Computed values

Task: estimate the r²SCAN result for an O vacancy with added H near the interface of amorphous Al2O3 on amorphous InGaZnO4 (0.6 Å into the amorphous Al2O3 from interface 1) (remark: one site in one model; the passivant doesn't stay bonded at the defect; its depth differs with its charge; this method missed its lab check).
Answer: O–H interatomic distance, q = +3 0.975 Å, harmonic O-H stretch wavenumber, charge state +3 3591 cm^-1, anharmonic ν̃(O–H) stretch, charge state +3 3402 cm^-1, harmonic O-D stretch wavenumber at charge state +3 2614 cm^-1 and anharmonic O–D stretching-mode wavenumber (q = +3) 2513 cm^-1